Calculations on TiMo<sub>6</sub>Se<sub>2</sub>S<sub>6</sub> (space group R-3) with r2SCAN meta-GGA yield a bulk elastic modulus of 78 GPa. Calculations on CaCo<sub>2</sub>Zn<sub>3</sub> (space group P6/mmm) with r2SCAN meta-GGA yield a bulk elastic modulus of 81 GPa. With G0W0@r2SCAN, we obtain for HoOCl (space group R-3m) (start: r²SCAN) (remark: 4f levels left out) a lowest direct r2SCAN+G0W0 bandgap of 7.27 eV and an energy difference between the lowest direct and fundamental quasiparticle gaps (G₀W₀, r²SCAN starting point) of 0.30 eV. Calculations on NaCdAs (space group Pnma) with r2SCAN with spin-orbit coupling yield an E<sub>inv</sub> (r2SCAN, negative for inverted bands) of 0.05 eV. With r2SCAN+U, we obtain for BaNiInO4 (space group P-1) a V/N of 14 Å³ per atom. With r2SCAN+U+rVV10, we obtain for alpha-Fe2O3 (space group R-3c) a net spin moment of 0.0 μ_B/atom. Experimentally, it has a saturation moment per atom of 0.002 μB (α (hematite), in a saturating field, along perpendicular to [111], weak ferromagnetic moment of canted antiferromagnet). Calculations on RaRhCuH<sub>6</sub> (space group I4/mcm) with r2SCAN meta-GGA yield a net spin moment of 0.0 μ_B/atom. Calculations on MnIr<sub>2</sub> (space group P-3m1) with r2SCAN meta-GGA yield an elastic shear modulus of 163 GPa and a Young's modulus of 407 GPa. Calculations on MnZr<sub>3</sub>N<sub>5</sub> (space group C2/m) with r2SCAN+rVV10 yield a net spin moment of 0.0 μ_B/atom. Calculations on CaMnN2 (space group Fdd2) with r2SCAN meta-GGA yield a net spin moment of 0.8 μ_B/atom. Calculations on YFeSi (space group P4/nmm) with BEEF-vdW yield a net spin moment of 0.0 μ_B/atom. Calculations on ScAsO<sub>4</sub> (space group I4<sub>1</sub>/a) with r2SCAN meta-GGA yield a V/N of 10 Å³ per atom. With vdW-DF3-opt2, we obtain for Sb<sub>2</sub>TeS<sub>2</sub> (space group R3m) a V/N of 27 Å³ per atom. Calculations on the (0001) surface of MnCo3 (space group P63/mmc) with r2SCAN meta-GGA yield a surface energy of 2.0 J m-2. Calculations on orthorhombic GeS (space group Pnma) with r2SCAN+rVV10 yield a net spin moment of 0.0 μ_B/atom. With r2SCANh, we obtain for Cr3O5 (space group C2/c) a net spin moment of 0.0 μ_B/atom. With r2SCAN meta-GGA, we obtain for ScW (space group Cmmm) a theoretical density of 10.45 g cm⁻³, a formation energy ΔE<sub>cp</sub> relative to the most competing phases of 349 meV per atom, a cohesive energy of the solid of 5.65 eV/atom and a density of states at the Fermi energy of 1.18 per eV per atom. With r2SCAN meta-GGA, we obtain for the (111) surface of MgTiNi2 (space group Fm-3m) (no spin) a surface energy of 1.8 J m-2. With r2SCAN+rVV10, we obtain for Sr<sub>3</sub>As<sub>4</sub>O<sub>12</sub>Cl<sub>2</sub> (space group P-3) a theoretical density of 4.27 g cm⁻³, a formation energy ΔE<sub>cp</sub> relative to the most competing phases of 36 meV per atom and a cohesive energy of the solid of 4.71 eV/atom. Calculations on the KCuTe (11-24) surface (space group P6<sub>3</sub>/mmc) with r2SCAN+rVV10 yield an ionization energy of 3.7 eV. With HSE06 hybrid DFT, we obtain for Ni<sub>7</sub>Mn<sub>8</sub>O<sub>24</sub> (space group P-3) an E<sub>f</sub> of -1.5 eV/atom. With r2SCAN meta-GGA, we obtain for TiAu6 (space group R-3) a theoretical density of 17.01 g cm⁻³, a formation energy ΔE<sub>cp</sub> relative to the most competing phases of 16 meV per atom, a cohesive energy of the solid of 3.80 eV/atom and a density of states at the Fermi energy of 0.38 per eV per atom. Calculations on GaSn<sub>2</sub>Sb (space group Pmn2<sub>1</sub>) with r2SCAN+rVV10 yield an E<sub>f</sub> of -0.1 eV/atom. Calculations on Au<sub>4</sub>Bi<sub>2</sub>S (space group Pm) with r2SCAN+rVV10 yield an E<sub>f</sub> of -0.1 eV/atom. With r2SCAN meta-GGA, we obtain for MnCo<sub>2</sub>Ru<sub>2</sub>B (space group P6<sub>3</sub>/mmc) a maximum atomic magnetic moment μ<sub>max</sub> of 3.24 Bohr magnetons, a saturation magnetisation μ_0M_s of 0.00 T, a Fermi-level spin polarization magnitude of 0.00 % and an energy gain of the FM state over the most stable alternative spin configuration of -46 meV per magnetic atom. Calculations on YGa<sub>3</sub>N<sub>4</sub> (space group P6<sub>3</sub>/mmc) with r2SCAN meta-GGA yield a V/N of 13 Å³ per atom. Calculations on Ba<sub>2</sub>AuAs (space group Fm-3m) with r2SCAN meta-GGA yield a theoretical density of 7.13 g cm⁻³ and a cohesive energy of the solid of 3.73 eV/atom. With r2SCAN meta-GGA, we obtain for Mg<sub>2</sub>HfV (space group P4/nmm) a V/N of 20 Å³ per atom. With r2SCAN+U, we obtain for Cu<sub>2</sub>AlCrO<sub>4</sub> (space group P-3m1) a V/N of 10 Å³ per atom. With the RPA on formation and cohesion (on r2SCAN's orbitals), we obtain for InMo<sub>3</sub>F<sub>12</sub> (space group R-3) a cohesive energy E<sub>coh</sub> from ACFDT-RPA of 4.30 eV/atom. Calculations on Fe<sub>2</sub>WO<sub>6</sub> (space group R3m) with r2SCAN+U yield an E<sub>f</sub> of -1.8 eV/atom. Calculations on SrFeN<sub>2</sub> (space group P2<sub>1</sub>) with r2SCANh yield a net spin moment of 0.2 μ_B/atom.